Calculated properties

Within r2SCAN+rVV10, a C atom (bonded to O and Mo; C-O 1.14 Å, C-Mo 2.07 Å; one of 3 alike) of intact adsorbed Mo(CO)6 on bare (100)-oriented silicon surface with asymmetric dimers in a primitive (2×2) pattern (adsorbed at an areal density of 0.85/nm²) (remark: at best metastable, as a reacted form is lower) is found to have a vertical distance above the highest heavy atom of the adsorbate-free surface of 3.8 Å.
Within B2GP-PLYP-D3(BJ)//ωB97X-D3(BJ), the gas-phase ion-pair formation e⁻ + SiMe2(OH)2 → SiMe2(OH)⁺ + OH⁻ + e⁻ (remark: not checked against measurements) is found to have a thermochemical threshold E_th(0 K) of 10.08 eV.